Computed values

crystal; space group; theory; result
CsTlCoCl4; P21/m; r²SCAN+U+rVV10 shifted to the HSE06 gap; "long-wavelength index of refraction 1.81; optical permittivity ε_opt 3.26; n(589 nm) 1.84; zero-frequency electronic birefringence Δn(0) 0.034; optical birefringence at 589 nm 0.038; constringence 30"
HgCd2Te3; Cc; r²SCAN+rVV10 shifted to the HSE06 gap; "long-wavelength index of refraction 2.92; optical permittivity ε_opt 8.54; n(589 nm) 3.26; zero-frequency electronic birefringence Δn(0) 0.010; optical birefringence at 589 nm 0.044; photon energy at which the direct absorption coefficient reaches 1 μm⁻¹ 1.05 eV"